| formula | space group | system | method | remark | result | expt. |
|---|---|---|---|---|---|---|
| Cd6SSe2Te3 | Pmm2 | neutral Te-on-Cd antisite (site 1 of 4), 24-atom host supercell, chemical potentials taken from the elemental phases | DFT (LDA) | doubtful: it includes the strain energy of another functional's geometry | formation energy 2.15 eV | - |
| LaGeI | P-3m1 | neutral O interstitial, 24-atom cell, from the pure elements | r2SCAN+rVV10 | doubtful: it includes the strain energy of another functional's geometry | formation energy -4.30 eV | - |
| (110) intermetallic V3Ir surface | Fm-3m | 6.3 Å thick film | HISS+SOC | - | calculated band gap 0.00 eV | bulk V3Ir (A15, Pm-3n): band gap = 0 eV (a metal, no gap) |
| Ga3PAsSb | Cm | - | DFT-PBEsol | - | shear modulus (Hill average) 38.92 GPa; Young's modulus (Hill average) 97.39 GPa; Poisson's ratio (Hill average) 0.251; Vickers hardness (empirical estimate) 5.877 GPa | - |
| monoclinic Cu2SiS3 | - | vanadium substituting for Si, 1 in every 6 substituted | DFT-HSE06 | doubtful: it includes the strain energy of another functional's geometry | substitution energy -0.76 eV | - |
| (10-10) intermetallic HfCu2Al surface | P6_3/mmc | 10.8 Å thick film | DFT-PBEsol | - | work function 3.98 eV | - |
| copper hafnium arsenide Cu2HfAs2 | P-3m1 | - | DFT-HSE06 | - | density of states within about 0.4 eV of the Fermi level 0.110 states/eV per atom | - |
| W2S5O | C2/m | - | DFT-PBEsol | - | shear modulus (Hill average) 14.46 GPa; Young's modulus (Hill average) 37.35 GPa; Poisson's ratio (Hill average) 0.291; longitudinal speed of sound in a polycrystal 3.348 km/s; transverse speed of sound in a polycrystal 1.817 km/s; elastic Debye temperature 204.3 K | - |